Computed values

crystal & case & theory & remark & result \\
\hline
amorphous InGaZnO$_4$ & O atom (neighbours Ga at 1.89 Å (which has 4 O), Zn at 2.06 Å (4 O), Zn at 2.08 Å (3 O), In at 2.17 Å (5 O); 2.83 Å from the defect) at interstitial H (charge -1; as H on metal; nearest metals Zn at 1.6 Å, Zn at 1.7 Å, Zn at 3.0 Å, Ga at 3.1 Å and Zn at 3.2 Å) & r2SCAN & not checked against measurements; a learned potential made the glass; usually not the lowest form at this charge; without the cell's charged background, about 0.2 eV higher per unit of positive charge; with the core hole its sign may differ & initial-state O 1s binding-energy shift (relative to its element's mean in the defect-free film) 0.39 eV; initial-state O 1s binding-energy shift (relative to the same atom without the defect) -0.51 eV \\
gaseous SrCl & name: strontium monochloride & ωB97M-V//ωB97X-D3(BJ) & not checked against measurements & vertical ionization energy 5.54 eV; adiabatic ionization energy 5.49 eV; vertical electron affinity 1.11 eV; adiabatic electron affinity 1.17 eV; anion vertical detachment energy 1.18 eV \\
amorphous SiO$_2$ surface with an OH density of 4.1 nm⁻² & reaction [C4H7O2]* + Ru(tmm)(CO)3 → [C4H7O2]Ru(tmm)(CO)2* + CO (Ru(tmm)(CO)3 = tricarbonyl(trimethylenemethane)ruthenium) at a full inhibitor layer of butanoic acid (bound by nPrCOOH + OH* → C4H7O2* + H2O; 3.4 per nm²), 1.45 nm² surface unit cell & ωB97M-V//r2SCAN+rVV10 & not checked against measurements; an unconfirmed saddle; one patch of a glass that a learned potential made; the slab has a lower form & transition-state energy (relative to the separated reactants) 1.11 eV; activation barrier (from the adsorbed state) 1.86 eV \\
a-AlN & reaction Al-N + NH3 → Al-NH2 + H-N of one molecule with one Al-N bond, at one 1.86 Å bond picked for a low product, with the attacked Al bonded to 4 N, and the leaving N to 4 Al at angles of 94°, 101° and 139° to the bond & r2SCAN+rVV10 & a learned potential made the glass; the attacked bond doesn't fully break & calculated gap of the cell at Γ (at the transition state) 3.25 eV; calculated gap of the cell at Γ (in the product) 3.25 eV \\
AlCl3 on bare alpha-Al2O3(0001) & coverage 0.73 per nm², intact & r2SCAN+rVV10 & - & deformation energy of the surface 2.50 eV; deformation energy of the adsorbate 3.90 eV; interaction energy of the deformed adsorbate and surface -12.10 eV; nonlocal dispersion term of the adsorption energy -0.43 eV; zero-point energy change on adsorption 0.05 eV; highest harmonic wavenumber of the adsorbate 590 cm-1 \\
SiMe3(NEt2) adsorbed on Si(100)-(2×1), with one OH and one H on each dimer, and every OH on the same side of the row & non-dissociative adsorption, θ = 0.85 nm⁻² & RPBE-D3//r2SCAN+rVV10 & not checked against measurements & adsorption energy (negative if bound) -0.77 eV \\
amorphous In$_2$O$_3$ & In atom (bonded to 6 O; 3.66 Å from the defect) at an O vacancy holding one H (charge -1; as H on metal; the missing O was bonded to 3 In; nearest metals In at 1.4 Å, In at 1.9 Å, In at 2.3 Å, In at 3.1 Å and In at 3.8 Å) & HSE06 on r2SCAN geometries & such values missed their lab check, which had only other elements; a learned potential made the glass; metals trap two of the electrons, and in HSE06 such forms are almost never as stable as charge +1; the sign means little, as η is near 1 & quadrupole coupling C_Q of ¹¹⁵In 123 MHz \\
gaseous Ti(OMe)2 & name: dimethoxotitanium & ωB97M-V//ωB97X-D3(BJ) & not checked against measurements & vertical ionization energy 6.52 eV; adiabatic ionization energy 6.35 eV; vertical electron affinity 0.50 eV; adiabatic electron affinity 0.58 eV; anion vertical detachment energy 0.57 eV \\
gaseous MoCl2I⁺ & triplet, cation of: dichloroiodomolybdenum & ωB97M-V//ωB97X-D3(BJ) & the singlet is spin-contaminated, so the true gap is probably about twice this & electronic energy of the singlet relative to the triplet 0.25 eV \\
Cu(111) with 1.1×10¹⁴ Cl/cm² on its terrace & etch step *CuCl + *Cl → CuCl2(g) (the Cu is an adatom, and takes Cl from the terrace), surface unit cell of 0.88 nm² & RPBE//r2SCAN+rVV10 & not checked against measurements; a higher saddle may lie on the way; the open-shell product is less sure; the saddle may be that of another motion & overall barrier (largest rise from any state to a later one, desorption included) 1.85 eV \\
O-vacancy defect in an a-In-Ga-O film composition of In:Ga = 2:1 (atomic) & number of atoms: 180, sample index: 5 & HSE06 (relaxed in HSE06) + transition-state theory with r2SCAN prefactors & a learned potential made the glass; not checked against measurements; corrected for the glass's own relaxation & log10 of the defect's diffusivity in cm²/s (charge +2, at 100 °C) -16.4; log10 of the defect's diffusivity in cm²/s (charge +2, at 200 °C) -13.4; log10 of the defect's diffusivity in cm²/s (charge +2, at 300 °C) -11.5; log10 of the defect's diffusivity in cm²/s (charge +2, at 400 °C) -10.1 \\
an extra W atom in amorphous Ta4N & relaxed from the largest voids, mean over sites & r2SCAN & a learned potential made the glass & Bader charge of W (at rest) -0.82 e; Bader volume of W (at rest) 19.9 Å³; magnetic moment of W (at rest) 0.0 μB; distance from W to its nearest atom (at rest) 2.40 Å \\
2H-MoS$_2$ & C$_{S}$ defect & r2SCAN+rVV10 with HSE06 band edges & - & transition level above valence band (0/-1) 0.71 eV; transition level below conduction band (0/-1) 0.76 eV \\
SiH3 adsorbed on bare Ge(100), with buckled dimers (p(2×2)) & coverage 0.78 per nm², intact & r2SCAN+rVV10 & - & shortest bond from adsorbate Si to surface Ge 2.38 Å; largest change in Si-H bond length on adsorption 0.005 Å \\
gas-phase reaction SbCl3(SMe2) → SbCl3 + Me2S & - & a collision-limit estimate on PBE0-D3(BJ) & not checked against measurements & log10 of an upper bound on the high-pressure rate constant in s⁻¹ (200 °C) 12.7 \\
CHCHO* dissociation to C$_2$H$_2$* + O* at the (111) surface of platinum & - & harmonic transition-state theory on r2SCAN+rVV10//rev-vdW-DF2 & the same calculation in rev-vdW-DF2 missed its lab check on barriers & log10 of the forward rate constant in s⁻¹ (200 °C) -4.8; log10 of the forward rate constant in s⁻¹ (300 °C) -1.7; log10 of the forward rate constant in s⁻¹ (400 °C) 0.4; log10 of the backward rate constant in s⁻¹ (300 °C, per site at unit coverages) 0.1 \\